Formula & Space group & Case & Method & Substitution energy [eV] \\
\hline
orthorhombic Ca$_5$Pd$_2$Ge & Fmmm & Cu substituting for Pd (CuPd), 1 in 8 & PET-OMat-S (machine-learned potential) & 1.25 \\